Calculated properties

r2SCAN meta-GGA predicts that Ru2Si3 (P21/c) has a net spin moment of 0.0 μ_B/atom.

r2SCAN meta-GGA gives NaSnN (P63mc) a net spin moment of 0.0 μ_B/atom.

r²SCAN+rVV10 predicts that BiCuP2Se6 (R-3) has a net spin moment of 0.0 μ_B/atom.

r²SCAN+rVV10 predicts that Zr2OSe3 (P21/m) has a net spin moment of 0.0 μ_B/atom.

r2SCAN meta-GGA gives Ba3Ti2O7 (Fmm2) a net spin moment of 0.0 μ_B/atom.

r2SCAN meta-GGA gives SrZnGa2S5 (P1) a net spin moment of 0.0 μ_B/atom.

r2SCAN meta-GGA gives CrSe (P4/nmm) a net spin moment of 0.0 μ_B/atom.

r²SCAN+rVV10 gives cubic ZrOS a net spin moment of 0.0 μ_B/atom.

r2SCAN meta-GGA gives K3Ta2TcO8F (Cmcm) a net spin moment of 0.0 μ_B/atom.

r2SCAN meta-GGA gives Ir5Bi (P-3) a net spin moment of 0.0 μ_B/atom.

r2SCAN meta-GGA gives UPt3 (Pm-3m) a net spin moment of 0.5 μ_B/atom.

r²SCAN+rVV10 gives Bi4O5S (P1) a net spin moment of 0.0 μ_B/atom.

r²SCAN+U predicts that AlVBO4 (P4122) has a net spin moment of 0.0 μ_B/atom.

r2SCAN meta-GGA gives RbLiO2 (C2/m) a net spin moment of 0.0 μ_B/atom.

r²SCAN+rVV10 predicts that ZrRuF8 (P2/m) has a net spin moment of 0.0 μ_B/atom.

HSE06+D3 gives C28H26O2N8S16 (P-1) a net spin moment of 0.0 μ_B/atom.

r2SCAN meta-GGA gives CuMoO3 (P-6m2) a net spin moment of 0.0 μ_B/atom.

r²SCAN+rVV10 gives Ni3GaP3 (Pmm2) a net spin moment of 0.0 μ_B/atom.

HSE06 hybrid DFT predicts that La2CuTi4O12 (Cmmm) has a net spin moment of 0.0 μ_B/atom.

HSE06 hybrid DFT gives Zn2Ga3MoO8 (P4322) a net spin moment of 0.0 μ_B/atom.

r2SCAN meta-GGA gives Zr2Re3Zn (P63/mmc) a net spin moment of 0.0 μ_B/atom.

r2SCAN meta-GGA predicts that CaYMnFeC4 (Pmm2) has a net spin moment of 0.0 μ_B/atom.

r2SCAN meta-GGA predicts that Ba3La2Sb4 (P21/m) has a net spin moment of 0.0 μ_B/atom.

r²SCAN+rVV10 predicts that Cu2Hg2SiSe5 (C2221) has a net spin moment of 0.0 μ_B/atom.

r2SCAN meta-GGA gives Mn3Fe3Ge2B (P-62m) a net spin moment of 1.8 μ_B/atom.

r2SCAN meta-GGA gives Ta2Zn4N (P63/mmc) a net spin moment of 0.0 μ_B/atom.

r2SCAN meta-GGA gives InAl3S6 (P31) a net spin moment of 0.0 μ_B/atom.

optB86b-vdW gives As2TeS2 (Cm) a net spin moment of 0.0 μ_B/atom.

r2SCAN meta-GGA gives CoZn (R-3m) a net spin moment of 0.9 μ_B/atom.

HSE06 hybrid DFT predicts that CoIr2Te4 (Fd-3m) (remark: the magnetic order is undecided) has a net spin moment of 0.0 μ_B/atom.

r²SCAN+rVV10 gives IrMoO5 (Cmc21) (remark: the magnetic order is undecided) a net spin moment of 0.1 μ_B/atom.

r²SCAN+rVV10 predicts that CuHfTaTe5 (C2/m) has a net spin moment of 0.0 μ_B/atom.